First-principles data

## Li2Mo3N2S4 (Cm, #8)
r²SCAN+rVV10 results
formation energy: -0.97 eV per atom

## LuCl3 (lutetium chloride) (Pnma, #62)
r²SCAN+D4 results
formation energy: -2.55 eV per atom
experiment: LuCl3 (C2/m): formation enthalpy = -226 kcal/mol (298 K, critical evaluation of experiments)

## Eu2H3S3Cl (Pm, #6)
r²SCAN+rVV10 results
formation energy: -1.33 eV per atom

## NbNiBe4 (Cmmm, #65)
r2SCAN results
formation energy: -0.27 eV per atom

## EuZn5 (P6/mmm, #191)
r2SCAN results
formation energy: -0.29 eV per atom

## Sc2MgCu2 (P4/mbm, #127)
r2SCAN results
formation energy: -0.23 eV per atom

## VO(OH)2 (vanadyl hydroxide) (C2/c, #15)
r²SCAN+U results
formation energy: -1.78 eV per atom

## MgAl2Se4 (P3m1, #156)
HSE06 results
formation energy: -1.09 eV per atom